Computed values

* interstitial Mo in amorphous Ta3N5, averaged over the lowest-energy site in each cell: HSE06 on r2SCAN geometries (remark: not checked against measurements; a learned potential made the glass; charge or spin leaves the guest in some cells; a charge between them is left out, as it didn't stay on the guest) trap level E_t − E_v (2+/0) 1.82 eV
* fluorite CaF2, C dopant on a F site: HSE06 (remark: the host's gap may be too narrow) trap level E_t − E_v (3+/2+) 3.67 eV, trap depth E_c − E_t (3+/2+) 5.78 eV, trap level E_t − E_v (2+/+) 4.10 eV, trap depth E_c − E_t (2+/+) 5.35 eV, trap level E_t − E_v (-/2-) 8.23 eV, trap depth E_c − E_t (-/2-) 1.21 eV
* rhombohedral LaAlO3, Zn interstitial: HSE06 (remark: a lower state may be missing; r2SCAN misplaces the host's 4f levels; a charge may not be stable; the host's gap may be too narrow; this method missed its lab check) trap level E_t − E_v (+/0) 4.87 eV, trap depth E_c − E_t (+/0) 0.61 eV, trap level E_t − E_v (0/-) 5.06 eV, trap depth E_c − E_t (0/-) 0.42 eV
* m-ZrO2, Gd dopant on a Zr site: r2SCAN with HSE06 band edges (remark: the host's gap may be too narrow; the carriers probably lie mostly on the host's atoms; this method missed its lab check; 4f levels left out) trap level E_t − E_v (+/-) 0.79 eV, trap depth E_c − E_t (+/-) 4.42 eV
* Si2CN4 (space group No. 41), In dopant on a C site: HSE06 (remark: the host's gap may be too narrow; not checked against measurements) trap level E_t − E_v (2+/+) 0.94 eV, trap depth E_c − E_t (2+/+) 4.84 eV
* antimonselite (Sb2Se3), Au dopant on a Sb site, at the 4c position, 6 × Se at ⟨d⟩ = 2.95 Å: DD-RSH-CAM (remark: spin-orbit coupling matters here, and is left out; less sure for a partly filled d or f shell; a charge may not be stable) trap level E_t − E_v (4+/0) 0.19 eV, trap depth E_c − E_t (4+/0) 1.18 eV, trap level E_t − E_v (0/-) 0.50 eV, trap depth E_c − E_t (0/-) 0.87 eV, trap level E_t − E_v (-/2-) 0.63 eV, trap depth E_c − E_t (-/2-) 0.74 eV
* α-Al2O3 (space group R-3c), Co on Al's site, net spin 2 μB at charge 0 and 3 μB at charge -1, in a metastable form at charge 0: HISS (remark: a lower electronic state was found; this method missed its lab check) trap level E_t − E_v (0/-) 2.92 eV, trap depth E_c − E_t (0/-) 6.52 eV
* wurtzite GaN (space group P63mc), As on N's site next to Cd on Ga's site, in its lowest form at each charge: DD-r2SCAN (remark: its two charges lie on unlike sites or axes; not checked against measurements) trap level E_t − E_v (+/0) 0.60 eV, pressure coefficient of ε(+1/0) − E_V 1 meV/GPa, shift per unit pressure of the (+1/0) trap depth measured from the conduction band edge, E_C − E_T 36 meV/GPa
* B1 MgO, Hf dopant on a Mg site, total magnetic moment 1 μB for q = +1 and 2 μB for q = 0: HSE06 trap level E_t − E_v (+/0) 6.36 eV, trap depth E_c − E_t (+/0) 0.18 eV
* cubic ZnS, Si interstitial: G0W0@r2SCAN + r2SCAN relaxation energies (remark: a lower state may be missing; the guest may have taken a host atom's site; the host's gap may be too narrow; not converged with the cell's size; not checked against measurements) trap level E_t − E_v (2+/0) 2.11 eV
* beta-Ga2O3, complex formed by a Ga vacancy and a Ca dopant on a Ga site, on a 4-coordinated Ga (⟨Ga–O⟩ = 1.84 Å) and a 6-coordinated Ga (⟨Ga–O⟩ = 2.00 Å), M = 2 μB (q = +2) and 1 μB (q = +1), metastable structure at q = +2, +1: HISS (remark: one charge is never the lowest (negative U); the same atoms are lower as another defect; may be a broken-symmetry spin state; this method missed its lab check) trap level E_t − E_v (2+/+) 0.59 eV, trap depth E_c − E_t (2+/+) 4.80 eV
* Ge4Se3S (space group No. 2), Sc dopant on a Ge site, at the 2i position of the ordered alloy, a site surrounded by 1 S and 2 Se atoms at 2.53 Å on average: DD-RSH-CAM (remark: a less sure level; may be too deep; less sure for a partly filled d or f shell; this method missed its lab check) trap level E_t − E_v (+/0) 1.22 eV, trap depth E_c − E_t (+/0) 0.19 eV
* Si substitutional at the Sn site of freestanding single-layer SnO: r2SCAN+rVV10 + SOC (remark: the same atoms are lower as another defect; an unsure charge correction; such values missed their lab check) trap level E_t − E_v (-/2-) 3.53 eV, trap depth E_c − E_t (-/2-) -0.12 eV, vacuum-referenced (-1/-2) charge transition level -2.33 eV
* monoclinic HfO2 (space group P21/c), Ca on Hf's site next to N on O's site, in its lowest form at each charge: DD-r2SCAN (remark: not checked against measurements) trap level E_t − E_v (+/0) 2.49 eV, pressure coefficient of ε(+1/0) − E_V -23 meV/GPa, shift per unit pressure of the (+1/0) trap depth measured from the conduction band edge, E_C − E_T 31 meV/GPa
* 4H-SiC (space group No. 186), complex formed by a Si vacancy and a Ga dopant on a Si site, hexagonal–hexagonal Si site pair, spin magnetic moment per defect of 2 μB at charge -1 and 3 μB at charge -2: r2SCAN (remark: the same atoms are lower as another defect; the spin is unsure; may be a broken-symmetry spin state; the pair isn't bound at some charges; this method missed its lab check) trap level E_t − E_v (-/2-) 1.36 eV, trap depth E_c − E_t (-/2-) 1.25 eV
* WO3 (space group P21/c), Mn on W's site: r2SCAN with HSE06 band edges (remark: less sure for a partly filled d or f shell; the carriers may be the host's own; the host's gap is unsure; this method missed its lab check) trap level E_t − E_v (2-/4-) 2.81 eV, trap depth E_c − E_t (2-/4-) 0.30 eV
* zinc-blende CdTe (space group F-43m), Ta on Cd's site, net spin 1 μB at charge +2 and 2 μB at charge +1: HISS (remark: this method missed its lab check) trap level E_t − E_v (2+/+) 0.47 eV, trap depth E_c − E_t (2+/+) 1.38 eV
* HfZrO4 (space group Pc), Y on Zr's site next to a vacancy of O, on the O site with 1 Hf + 2 Zr neighbours at a mean 2.11 Å, net spin 0 μB at charge -1 and 1 μB at charge -2, in a metastable form at charge -1: DD-r2SCAN (remark: one charge is never the lowest (negative U); the pair isn't bound at some charges) trap level E_t − E_v (-/2-) 5.72 eV, trap depth E_c − E_t (-/2-) 0.61 eV
* Mg3CdTe4 (magnesium cadmium telluride) (space group No. 215), O dopant on a Te site, alloy with ordered site occupancies: G0W0@r2SCAN + r2SCAN+rVV10 relaxation energies (remark: spin-orbit coupling matters here, and is left out; may be too deep; a charge may not be stable; the host's gap may be too narrow; not converged with the cell's size; not checked against measurements) trap level E_t − E_v (0/-) 2.99 eV
* quartz-type GeO2, Ar interstitial: r2SCAN with HSE06 band edges (remark: the carriers may be the host's own; a lower state may be missing; the guest may have taken a host atom's site; the host's gap may be too narrow; the carriers probably lie mostly on the host's atoms) trap level E_t − E_v (2+/0) 1.31 eV, trap depth E_c − E_t (2+/0) 4.18 eV
* wurtzite BeO, Er dopant on a Be site: r2SCAN with HSE06 band edges (remark: a charge may not be stable; the host's gap may be too narrow; this method missed its lab check; 4f levels left out) trap level E_t − E_v (-/2-) 8.77 eV, trap depth E_c − E_t (-/2-) 0.80 eV
* Al8SbAs7 (space group No. 216), Cl dopant on an As site, ordered alloy, 24g Wyckoff site, 4-fold Al coordination, average bond length 2.47 Å: DD-RSH-CAM trap level E_t − E_v (2+/0) 0.96 eV, trap depth E_c − E_t (2+/0) 0.82 eV
* BiSbTe3 (space group No. 10), Br dopant on a Te site, ordered alloy, 1e Wyckoff site, mixed Sb2Bi4 coordination shell, average bond length 3.23 Å: HSE06 + a hydrogenic model with r2SCAN's band mass (remark: an unsure finite-size correction; spin-orbit coupling matters here, and is left out; this method missed its lab check) trap level E_t − E_v (+/0) 0.63 eV, trap depth E_c − E_t (+/0) 0.00 eV
* tetragonal SrTiO3 (space group No. 140), Re dopant on a Ti site, total magnetic moment 1 μB for q = +2 and 2 μB for q = +1: r2SCAN (remark: depends on the cell's size; may include a distortion of the host itself; this method missed its lab check) trap level E_t − E_v (2+/+) 1.77 eV, trap depth E_c − E_t (2+/+) 0.53 eV